When Ti2GaGe3 [Amm2] is calculated with PBEsol, the average volume per atom is 15.5 Å³/atom.
When a neutral vacant Se site (Va_Se) (site 3 of 3) in monoclinic WSn3S4Se4 [#8] (24-atom simulation cell, with respect to the elemental phases) is calculated with WC (remark: doubtful: it includes the strain energy of another functional's geometry), the formation energy is 1.32 eV.